HSE06 gives zirconium-site beryllium in ordered PbZr0.5Ti0.5O3 in R3m a Be–O nearest-neighbour bond length for charge 0 of 1.54 angstrom, a distance of the Be atom from the lattice site, charge 0 of 1.06 angstrom, a Be–O nearest-neighbour bond length for charge -2 of 1.55 angstrom and a distance of the Be atom from the lattice site, charge -2 of 0.94 angstrom.